Within optB88-vdW//r²SCAN+rVV10, the reaction Hf(NMe2)4 → C8H23HfN4* + H* (by C-H scission; Hf(NMe2)4 = tetrakis(dimethylamido)hafnium) at a full inhibitor layer of butylamine (bound by BuNH2 → C4H10N* + ½ H2; 6.1 per nm²), less one molecule per cell, on bare (111) face of copper (1.48 nm² cell) (remark: not checked against measurements) is found to have a transition-state energy relative to the separated reactants of 1.81 eV and a transition-state energy relative to the adsorbed state of 2.67 eV.
the vapor-phase conversion of Ru(CH2CHCHCH2)(CO)2 into RuH(CH2CHCHCH2)(SiH3)(CO)2 via SiH4 oxidative addition was studied in PBE0-D3(BJ)//ωB97X-D3(BJ) (remark: the same calculation in ωB97M-V missed its lab check on transition metals' reaction enthalpies; the bond is only partly broken in the product), where its Δ_rH(298 K) equals -112.2 kJ mol⁻¹.
Si-Si bond cleavage in SiH2F-SiH3 (a cluster model of silicon) by HF in aqueous solution (3 further explicit waters, etchant at 1 mol/L, associative path) was studied in PBE0-D3(BJ)/SMD//B3LYP-D4 (remark: this method missed its lab check; the change with temperature is unreliable), where its log10 of the pseudo-first-order Eyring rate constant per bond in s⁻¹ at 80 °C and 1 mol/L etchant equals -0.8.
cation–anion codoped Pca2₁ Hf0.5Zr0.5O2 (Ga on 6.25% of cation sites, F on 3.12% of anion sites) (stress-free, one quasi-random Hf15Zr15Ga2O62F2 cell) was studied in r²SCAN+rVV10 (remark: not checked against measurements), where its one third of the trace of the optical dielectric tensor equals 4.79.